Task: estimate the r2SCAN meta-GGA result for S on Si's site near the interface of SiO2 on Si0.75Ge0.25(001) strained to Si (Si0.75Ge0.25 side of interface 1, d = 3.9 Å) (remark: one site in one model; the same calculation in HSE06 missed its lab check).
Answer: transition level above valence band of Si0.75Ge0.25 (+1/0) 0.32 eV